crystal & system & method & remark & Arrhenius parameter E_a for the rate constant from the adsorbed state at 250 °C [eV] & log10 of the surface reaction rate constant relative to the adsorbed state, k in s⁻¹, T = 250 °C & log10 of the reaction probability per impingement at T = 250 °C \\
\hline
Ru(0001) (clean surface) & reaction HfCp(NMe2)3 → C11H22HfN3* + H* (by C-H scission; HfCp(NMe2)3 = (cyclopentadienyl)tris(dimethylamido)hafnium) at a full inhibitor layer of butanal (bound by butanal → C4H7O* + ½ H2; 3.8 per nm²), 1.57 nm² supercell, gas pressure 10 Pa & transition-state theory on optB88-vdW//r2SCAN+rVV10 & not checked against measurements; an unconfirmed saddle; with estimated vibrations & 0.94 & -0.7 & -11.6 \\